Calculated properties

Q: What does PBEsol give for AuCuSc2Te4 (I-42m)?
A: The electron band mass is 0.43 mₑ.

Q: What does r2SCAN give for Rb2CaPbO4 (rubidium calcium lead oxide) (P2/m)?
A: The electron band mass is 0.36 mₑ.